Computed values

Compound & Case & Method & Remark & Result \\
\hline
the gas-phase abstraction RhH(PF3)4 + O → Rh(PF3)4 + OH & - & ωB97X-D3(BJ) & - & ΔS$_{r}$(T = 298 K, P = 1 bar) 41.6 J/(mol K); reaction zero-point energy change ΔE$_{ZPE}$ -0.6 kJ mol⁻¹ \\
gas-phase protolysis TiCp(OH)2Cl + H2O → TiCp(OH)3 + HCl & - & ωB97X-D3(BJ) & - & ΔS$_{r}$(T = 298 K, P = 1 bar) -4.4 J/(mol K); reaction zero-point energy change ΔE$_{ZPE}$ -8.2 kJ mol⁻¹ \\
gas-phase proton-transfer reaction NbCl$_{5}$ + CH$_{3}$SH → Nb(CH$_{3}$S)Cl$_{4}$ + HCl & - & ωB97X-D3(BJ) & - & ΔS$_{r}$(T = 298 K, P = 1 bar) -14.5 J/(mol K); reaction zero-point energy change ΔE$_{ZPE}$ -2.8 kJ mol⁻¹ \\
gas-phase ligand exchange Ta(N(CH3)2)5 + AlH(CH3)2 → TaH(N(CH3)2)4 + Al(N(CH3)2)(CH3)2 & - & ωB97X-D3(BJ) & - & ΔS$_{r}$(T = 298 K, P = 1 bar) 19.5 J/(mol K); reaction zero-point energy change ΔE$_{ZPE}$ 3.1 kJ mol⁻¹ \\
gas-phase proton-transfer reaction BBr(OCH$_{3}$)$_{2}$ + CH$_{3}$OH → B(OCH$_{3}$)$_{3}$ + HBr & - & ωB97X-D3(BJ) & - & ΔS$_{r}$(T = 298 K, P = 1 bar) -31.9 J/(mol K); reaction zero-point energy change ΔE$_{ZPE}$ -7.3 kJ mol⁻¹ \\
gas-phase proton-transfer reaction Ga(CH$_{3}$O)(CH$_{3}$)$_{2}$ + CH$_{3}$OH → Ga(CH$_{3}$O)$_{2}$(CH$_{3}$) + CH$_{4}$ & - & ωB97X-D3(BJ) & - & ΔS$_{r}$(T = 298 K, P = 1 bar) -26.5 J/(mol K); reaction zero-point energy change ΔE$_{ZPE}$ -1.0 kJ mol⁻¹ \\
abstraction reaction Ga(C$_{2}$H$_{5}$)$_{3}$ + CF$_{3}$ → Ga(C$_{2}$H$_{4}$)(C$_{2}$H$_{5}$)$_{2}$ + CHF$_{3}$ in the gas phase & - & ωB97X-D3(BJ) & - & ΔS$_{r}$(T = 298 K, P = 1 bar) -7.2 J/(mol K); reaction zero-point energy change ΔE$_{ZPE}$ 3.0 kJ mol⁻¹ \\
gas-phase proton-transfer reaction Ta(CH$_{3}$O)$_{2}$(NH$_{2}$)$_{3}$ + NH$_{3}$ → Ta(CH$_{3}$O)(NH$_{2}$)$_{4}$ + CH$_{3}$OH & - & ωB97X-D3(BJ) & - & ΔS$_{r}$(T = 298 K, P = 1 bar) 18.2 J/(mol K); reaction zero-point energy change ΔE$_{ZPE}$ 1.1 kJ mol⁻¹ \\
the gas-phase abstraction MoHCp(CO)3 + O → MoCp(CO)3 + OH & - & ωB97X-D3(BJ) & - & ΔS$_{r}$(T = 298 K, P = 1 bar) 37.8 J/(mol K); reaction zero-point energy change ΔE$_{ZPE}$ 0.3 kJ mol⁻¹ \\
gas-phase proton-transfer reaction ZrCl$_{4}$ + PH$_{3}$ → Zr(PH$_{2}$)Cl$_{3}$ + HCl & - & ωB97X-D3(BJ) & - & ΔS$_{r}$(T = 298 K, P = 1 bar) 21.9 J/(mol K); reaction zero-point energy change ΔE$_{ZPE}$ -6.2 kJ mol⁻¹ \\
gas-phase ligand-exchange reaction SiH$_{2}$I$_{2}$ + BBr$_{3}$ → SiHBrI$_{2}$ + BHBr$_{2}$ & - & ωB97X-D3(BJ) & - & ΔS$_{r}$(T = 298 K, P = 1 bar) 13.1 J/(mol K); reaction zero-point energy change ΔE$_{ZPE}$ 2.5 kJ mol⁻¹ \\
gas-phase proton-transfer reaction GaF$_{3}$ + CH$_{3}$SH → Ga(CH$_{3}$S)F$_{2}$ + HF & - & ωB97X-D3(BJ) & - & ΔS$_{r}$(T = 298 K, P = 1 bar) -6.4 J/(mol K); reaction zero-point energy change ΔE$_{ZPE}$ 0.7 kJ mol⁻¹ \\
abstraction reaction In(CH$_{3}$)$_{3}$ + O → In(CH$_{2}$)(CH$_{3}$)$_{2}$ + OH in the gas phase & - & ωB97X-D3(BJ) & - & ΔS$_{r}$(T = 298 K, P = 1 bar) 28.2 J/(mol K); reaction zero-point energy change ΔE$_{ZPE}$ -11.3 kJ mol⁻¹ \\
gas-phase reaction HfCl4 + Si(OCH3)(OSiH3)3 → Hf(CH3O)Cl3 + SiCl(OSiH3)3 & second reactant: a molecular model of a methoxy group; surface modeled: silica & ωB97X-D3(BJ) & - & ΔS$_{r}$(T = 298 K, P = 1 bar) 11.8 J/(mol K) \\
abstraction reaction SiH$_{3}$N(CH$_{3}$)$_{2}$ + F → SiH$_{3}$N(CH$_{2}$)(CH$_{3}$) + HF in the gas phase & - & ωB97X-D3(BJ) & - & ΔS$_{r}$(T = 298 K, P = 1 bar) 26.9 J/(mol K); reaction zero-point energy change ΔE$_{ZPE}$ -12.2 kJ mol⁻¹ \\
the gas-phase oxidative addition Rh(hfac)(CO)2 + CH3CH2I → Rh(C2H5)(hfac)I(CO)2 & hfac: hexafluoroacetylacetonate & ωB97X-D3(BJ) & - & ΔS$_{r}$(T = 298 K, P = 1 bar) -182.2 J/(mol K); reaction zero-point energy change ΔE$_{ZPE}$ 3.7 kJ mol⁻¹ \\
gas-phase proton-transfer reaction Hf(CH$_{3}$O)$_{3}$F + HF → Hf(CH$_{3}$O)$_{2}$F$_{2}$ + CH$_{3}$OH & - & ωB97X-D3(BJ) & - & ΔS$_{r}$(T = 298 K, P = 1 bar) 16.9 J/(mol K); reaction zero-point energy change ΔE$_{ZPE}$ 7.3 kJ mol⁻¹ \\
gas-phase proton-transfer reaction GeH$_{4}$ + CH$_{3}$CH(CH$_{3}$)OH → GeH$_{3}$OCH(CH$_{3}$)$_{2}$ + H$_{2}$ & - & ωB97X-D3(BJ) & - & ΔS$_{r}$(T = 298 K, P = 1 bar) -24.1 J/(mol K); reaction zero-point energy change ΔE$_{ZPE}$ -15.7 kJ mol⁻¹ \\
gas-phase reaction TiCl4 + Si(CH3)(OSiH3)3 → Ti(CH3)Cl3 + SiCl(OSiH3)3 & second reactant: a molecular model of a methyl; surface modeled: a low-k organosilicate & ωB97X-D3(BJ) & - & ΔS$_{r}$(T = 298 K, P = 1 bar) 31.6 J/(mol K) \\
the gas-phase ligand exchange TaH(CH3O)4 + AlH3 → TaH2(CH3O)3 + AlH2(CH3O) & - & ωB97X-D3(BJ) & - & ΔS$_{r}$(T = 298 K, P = 1 bar) 33.9 J/(mol K); reaction zero-point energy change ΔE$_{ZPE}$ 5.6 kJ mol⁻¹ \\
gas-phase ligand exchange Pt(acac)2 + Al(CH3)2Cl → Pt(acac)Cl + Al(acac)(CH3)2 & acac: acetylacetonate & ωB97X-D3(BJ) & - & ΔS$_{r}$(T = 298 K, P = 1 bar) 40.6 J/(mol K); reaction zero-point energy change ΔE$_{ZPE}$ -6.3 kJ mol⁻¹ \\
gas-phase protolysis of the vanadium complex V(N(CH$_{3}$)$_{2}$)4 by HCOOH to give V(N(CH$_{3}$)$_{2}$)3(HCOO) + HN(CH$_{3}$)$_{2}$ & - & ωB97X-D3(BJ) & - & ΔS$_{r}$(T = 298 K, P = 1 bar) 3.7 J/(mol K); reaction zero-point energy change ΔE$_{ZPE}$ 5.6 kJ mol⁻¹ \\
homogeneous gas reaction in which WBr5 and SiCl4 swap ligands to yield WBr4Cl and SiBrCl3 & - & ωB97X-D3(BJ) & - & ΔS$_{r}$(T = 298 K, P = 1 bar) 13.7 J/(mol K); reaction zero-point energy change ΔE$_{ZPE}$ -0.1 kJ mol⁻¹ \\
the gas-phase ligand exchange ZnCl2 + SiH(CH3)3 → ZnHCl + SiCl(CH3)3 & - & ωB97X-D3(BJ) & - & ΔS$_{r}$(T = 298 K, P = 1 bar) 1.3 J/(mol K); reaction zero-point energy change ΔE$_{ZPE}$ -3.5 kJ mol⁻¹ \\
abstraction reaction GeCl$_{2}$ + GeH$_{3}$ → GeCl + GeH$_{3}$Cl in the gas phase & - & ωB97X-D3(BJ) & - & ΔS$_{r}$(T = 298 K, P = 1 bar) -15.4 J/(mol K); reaction zero-point energy change ΔE$_{ZPE}$ 8.6 kJ mol⁻¹ \\
the gas-phase reaction CoCp2 + Si(OH)3(Si(OH)3) → Co(Si(OH)3)Cp + Si(OH)3(cyclo[CHCHCHCHCH]) & second reactant: a molecular model of an oxygen vacancy, which is an Si-Si bond; surface modeled: silica & ωB97X-D3(BJ) & a ground state's spin is unsure & ΔS$_{r}$(T = 298 K, P = 1 bar) 48.4 J/(mol K); reaction zero-point energy change ΔE$_{ZPE}$ -1.3 kJ mol⁻¹ \\
protolytic cleavage of a ligand from YCl$_{3}$ by HN(CH$_{3}$)$_{2}$ yielding Y(N(CH$_{3}$)$_{2}$)Cl$_{2}$ and HCl in the gas phase & - & ωB97X-D3(BJ) & - & ΔS$_{r}$(T = 298 K, P = 1 bar) -14.7 J/(mol K); reaction zero-point energy change ΔE$_{ZPE}$ -14.6 kJ mol⁻¹ \\
the gas-phase ligand exchange MoBr4 + SiH(CH3)3 → MoHBr3 + SiBr(CH3)3 & - & ωB97X-D3(BJ) & - & ΔS$_{r}$(T = 298 K, P = 1 bar) 18.1 J/(mol K); reaction zero-point energy change ΔE$_{ZPE}$ -2.4 kJ mol⁻¹ \\
the gas-phase ligand exchange PtF6 + AlI3 → PtF5I + AlFI2 & - & ωB97X-D3(BJ) & - & ΔS$_{r}$(T = 298 K, P = 1 bar) 34.4 J/(mol K); reaction zero-point energy change ΔE$_{ZPE}$ -2.4 kJ mol⁻¹ \\
homogeneous gas reaction in which RuCl4 and Al(C2H5)3 swap ligands to yield Ru(C2H5)Cl3 and Al(C2H5)2Cl & - & ωB97X-D3(BJ) & a ground state's spin is unsure & ΔS$_{r}$(T = 298 K, P = 1 bar) 14.6 J/(mol K); reaction zero-point energy change ΔE$_{ZPE}$ 3.4 kJ mol⁻¹ \\
gas-phase proton-transfer reaction GeCl$_{2}$(OH)$_{2}$ + H$_{2}$O → GeCl(OH)$_{3}$ + HCl & - & ωB97X-D3(BJ) & - & ΔS$_{r}$(T = 298 K, P = 1 bar) 0.4 J/(mol K); reaction zero-point energy change ΔE$_{ZPE}$ -5.5 kJ mol⁻¹ \\
the gas-phase ligand exchange Pt(MeCp)(CH3)3 + AlH3 → PtH(CH3)3 + AlH2(MeCp) & - & ωB97X-D3(BJ) & a species has a lower, rearranged form & ΔS$_{r}$(T = 298 K, P = 1 bar) 53.9 J/(mol K) \\